{"compound": "Ru(dmpd)2 adsorbed on Ru(0001) precovered with 7.5 CO per nm²", "system": "1.59 nm² cell, dmpd: 2,4-dimethylpentadienyl", "method": "rev-vdW-DF2", "shortest C-Ru distance (adsorbate C, surface Ru) [Å]": 2.23, "longest intra-adsorbate Ru-C bond length [Å]": 2.44, "length of the longest C-C bond within the adsorbed species [Å]": 1.51}